Crystal  Functional  Breaking C-N bond distance at the TS [Å]  Imaginary frequency of the transition state (magnitude, rigid slab) [cm^-1]  q_Bader(ads) at the TS [e]  E_ZPE(TS) − E_ZPE(IS) [eV]
the reaction CHNH* → CH* + NH* on Al/Sc-terminated Al3Sc(111)  rev-vdW-DF2  2.00  481  -2.56  -0.10